Computed values

Crystal; Space group; Case; experiment; Functional; Calculated band gap [eV]
C10F8; P21/c; +2.4% uniaxial strain along [010], other dimensions held; -; HSE06+D3(BJ); 4.09
Cu3 Nb1 Se1 Te3; R3m, No. 160; -; -; DD-RSH-CAM; 1.51
Ag2 Ge1 S2 Se2 Sr1; P1, No. 1; P1-ordered, unlike-pair fraction 50%; -; HSE; 1.11
Ga1 Ni1 W6; Pm-3, No. 200; (110) in-plane biaxial strain of +2.4%; -; LAK; 0.00
Hg6 S3 Se2 Te1; -; nanosheet; -; DFT-LDA; 0.31
C11H17NO3; P1, No. 1; under 2 GPa; -; DFT-LDA; 4.07
As2 Cr3 O8; P-1, No. 2; lattice fixed to that of Cu3As2O8; -; evGW@r2SCAN; 3.95
I1 Pb1 Sb1 Se2; C2/m, No. 12; under 4.5 GPa; -; HSE; 1.23
C1 Ga1 Mo2; R3m, No. 160; -; C1 Ga1 Mo2 (MAX phase): band gap 0 eV (a metal, no gap); HSE; 0.00
Hf1 La2 Mg1 O6; R-3, No. 148; -; -; RS-DDH; 6.79
Mo1 Te8 Ti1 W2; P3m1, No. 156; +0.8% [1-100] uniaxial strain; -; rev-vdW-DF2; 0.00
Co1 Pd2 Zn1; P4mm, No. 99; -; -; DFT-LDA; 0.00
Pt1 S1 Se1; R3m, No. 160; R3m-ordered, unlike-pair fraction 50%; -; HSE06+D3(BJ); 0.84
Hf1 N2 Si1 Zr4; P-6m2, No. 187; (0001) in-plane biaxial strain of -1.2%; -; HSE; 0.00
beta-lead(II) oxide; Pbcm, No. 57; uniaxial [010] strain of +2%, laterally clamped; unstrained PbO (massicot, Pbcm): band gap 2.8 eV; DFT-LDA; 1.98
S2 Se1 Te1 Zr2; Pm, No. 6; -; -; HSE12s; 0.60